formula; space group; theory; axial strain ε_a (%) at a volume strain of 1%; relative change in lattice constant b (%) for a volume expansion of 1%; Δc/c (%) per 1% ΔV/V
orthorhombic TiCrAgS4; I212121; r2SCAN meta-GGA; 0.34; 0.30; 0.36